{"formula": "Hf3SnO8", "sg": "Amm2", "xc": "LDA", "calculated band gap [eV]": 2.8}
{"formula": "MgCd2HgTe4", "sg": "Pm", "case": "-1.5% [010] uniaxial strain", "xc": "PBEsol", "calculated band gap [eV]": 0.6}